First-principles data

PET-OMat-S (machine-learned potential) predicts that Ag<sub>5</sub>ZnSb (P4/mmm) has a G<sub>VRH</sub> of 20.43 GPa, a Young's modulus E in the Hill approximation of 55.89 GPa, a C11 of 87.21 GPa, a C12 of 54.08 GPa, a C13 of 66.39 GPa and a C33 of 91.93 GPa.

EAM (force field) gives Ni<sub>8</sub>Au (I4/mmm) a G<sub>VRH</sub> of 70.65 GPa, a Young's modulus E in the Hill approximation of 186.1 GPa, a C11 of 282.9 GPa, a C12 of 82.78 GPa, a C13 of 142.4 GPa and a C33 of 226.0 GPa.